First-principles data

crystal; symmetry; theory; result
ordered Ga0.4In0.6N; C2/m; HSE06; theoretical energy band gap 1.57 eV
Cs2 Fe1 Se2; Ibam; r²SCAN+rVV10; net magnetic moment μ 0.80 μB per atom